Calculated properties

hydroxylated (101) face of α-cristobalite SiO$_2$ with 4.9 OH nm⁻² present as single silanols, band of the bend of OH bonded to Si (mixed with the Si-O stretch of OH bonded to Si; motion of the slab's own bonds; the 2nd highest in wavenumber of 3 such; one mode per cell) at the reacting site after the step Ta-O-H* + HfCl4 → Ta-O-HfCl3* + HCl (earlier: TaCl5 binds at O-H and loses Cl as HCl, then H2O replaces the grafted group's Cl with OH, releasing HCl (four times)), supercell cross-section 1.6 nm²; DFT-PBEsol (remark: such values missed their lab check in r2SCAN+rVV10; the product may have lower forms); harmonic frequency 941 cm-1